| compound | space group | theory | result |
|---|---|---|---|
| Sc4CP2 | Pbam | r2SCAN | principal plasma energy ratio ħω_p,mid/ħω_p,max 0.90; solar-weighted absorptance of a planar surface 65 %; T_vis (daylight, 10 nm thick film) 41 %; plasmonic quality factor −ε1/ε2 at 633 nm 0.00; reflectance at 633 nm 32 %; reflectance contrast between polarisations at 633 nm 10 points |
| Cu2TiAl | #225 | r2SCAN | principal plasma energy ratio ħω_p,mid/ħω_p,max 1; solar-weighted absorptance of a planar surface 51 %; T_vis (daylight, 200 nm thick film) 0.00 %; plasmonic quality factor −ε1/ε2 at 555 nm 0.00; reflectance at 555 nm 37 %; reflectance contrast between polarisations at 555 nm 0 points |